Calculated properties

compound & space group & method & density of states within about 0.4 eV of the Fermi level [states/eV per atom] \\
\hline
ordered Hf0.5Zr0.5V2 & F-43m, cubic & r2SCAN+SOC & 1.958 \\